Computed values

Compound, Symmetry, Theory, ωp [eV], Root-mean-square Fermi velocity [×10⁵ m/s], Figure of merit ρ0λ [×10⁻¹⁶ Ω m²], Smallest intraband plasma frequency [eV], Maximum Drude plasma frequency [eV], ρλ product along the best axis [×10⁻¹⁶ Ω m²]
FrHgF5, No. 74, r²SCAN, 0.80, 1.12, 95.2, 0.52, 1.16, 50.2
CaLa2Bi3, Immm, r2SCAN+rVV10, 2.69, 3.55, 27.7, 2.29, 2.92, 24.0